DFT results

* hexagonal CrBaCsF6 (P63mc, no. 186): r2SCAN+U (remark: the magnetic order is undecided) maximum on-site magnetic moment 2.39 μB, saturation magnetization 0.24 T, FM stabilisation energy against the most favourable competing order 0.0 meV per magnetic atom